Computed values

With PBE, we obtain for tetragonal O6PbSrTi2 (space group P4/mmm) (biaxial ε_∥ = +2.25%, (001) plane) an effective mass of electrons of 0.68 m_e. Calculations on tetragonal zinc indium telluride (space group I-4) with PBE+D3(BJ) yield an effective mass of electrons of 0.09 m_e. Calculations on orthorhombic Al2GaN3 (space group Cmc2_1) (+3% shear deformation between [010] and [100]) with PBEsol yield an effective mass of electrons of 0.28 m_e. Calculations on tetragonal AgBiBr5Cs2I (space group I4mm) (under 6 GPa) with PBE yield an effective mass of electrons of 0.26 m_e. Calculations on tetragonal ordered Ge2.5Si0.5N4 (space group I-4) (biaxial ε_∥ = +1%, (001) plane) with PBEsol yield an effective mass of electrons of 0.25 m_e. Calculations on RbCaBr2I (space group Pmma) (-2.4% uniaxial strain along [001]) with LDA yield an effective mass of electrons of 0.33 m_e. With WC, we obtain for trigonal Ag3BrI2 (space group P-3m1) an effective mass of electrons of 0.27 m_e. With PBEsol, we obtain for Li8PbO6 (space group R-3) (+4.5% shear strain between [1-100] and [0001]) an effective mass of electrons of 0.67 m_e. Calculations on monoclinic ordered Hg0.25Zn0.75S (space group Cm) with mBJ yield an effective mass of electrons of 0.26 m_e. With rev-vdW-DF2, we obtain for rhombohedral Sc2Se2Te (space group R3m) (remark: doubtful: the gap is so narrow that the bands may be inverted) an effective mass of electrons of 0.45 m_e. Calculations on tetragonal ordered Hf0.25Zr0.75O2 (space group I-42m) with PBEsol yield an effective mass of electrons of 0.78 m_e. Calculations on orthorhombic ordered SrBiO2Br0.5Cl0.5 (space group Amm2) with PBE yield an effective mass of electrons of 0.64 m_e. Calculations on ScGe2SbS5 (space group P3m1) with r2SCAN (remark: doubtful) yield an effective mass of electrons of 0.85 m_e. Calculations on monoclinic BrClPt (space group Cc) (biaxially strained by +1.5% in the (010) plane, cell otherwise fixed) with LDA yield an effective mass of electrons of 0.58 m_e. Calculations on trigonal ordered WS1.75Se0.25 (space group P3m1) with rev-vdW-DF2 yield an effective mass of electrons of 0.58 m_e. With LDA, we obtain for Cd3F2Br2Cl2 (space group Fmmm) (+1% uniaxial strain along [001]) an effective mass of electrons of 0.28 m_e.